compound, symmetry, case, theory, remark, ordinary weak-field Hall coefficient at 295 K (negative if electron-like) (field along a) [×10⁻¹⁰ m³/C], ordinary weak-field Hall coefficient at 295 K (negative if electron-like) (field along c) [×10⁻¹⁰ m³/C], ordinary weak-field Hall coefficient at 295 K (negative if electron-like) (averaged over directions) [×10⁻¹⁰ m³/C]
Hf3Cu4Si2, P-62m, crystal structure from r2SCAN, HSE06 + Boltzmann transport with a constant mean free path, the same calculation in r2SCAN missed its lab check; the mean Hall coefficient's sign depends on the scattering that is assumed, -5.90, 5.33, -2.15